DFT results

At the rVV10 level, germanium at the indium position (Ge_In) (site 3 of 8) in ordered In2S1.5Se1.5 (Pm, No. 6) (substituted fraction x = 1/16) shows an a-axis length of 9.971 Å, a lattice parameter b of 3.964 Å, a unit-cell parameter c of 13.56 Å, a mean dopant–neighbour distance over the 6 closest atoms of 2.728 Å and a relative change in mean atomic volume of 0.729 %.